DFT results

Task: estimate the LAK on r2SCAN geometries result for a Ga atom (bonded to 4 O; 3.00 Å from the defect) at interstitial H (charge +1; as a hydroxyl; nearest metals In at 2.6 Å, In at 2.7 Å, In at 2.8 Å, Ga at 2.8 Å and Zn at 2.9 Å) in a-InGaZnO4 cooled at a rate of 270 × 10¹² K/s (remark: such values missed their lab check; a learned potential made the glass; includes a lasting rearrangement of the glass).
Answer: ⁷¹Ga QCC (C_Q) 20.3 MHz

Task: estimate the LAK on r2SCAN geometries result for a Ga atom (neighbours O at 1.87, 1.89, 2.01 and 2.04 Å; H at 1.65 Å; nearest metal Ga at 2.79 Å; 1.65 Å from the defect) at an O vacancy holding one H (charge +1; as H on metal; the missing O was bonded to 3 Ga; nearest metals Ga at 1.8 Å, Ga at 2.0 Å, Ga at 2.9 Å, Ga at 3.0 Å and Ga at 3.4 Å) in amorphous Ga2O3 (remark: such values missed their lab check; a learned potential made the glass).
Answer: ⁷¹Ga QCC (C_Q) -24.5 MHz and asymmetry parameter η of the electric field gradient tensor 0.28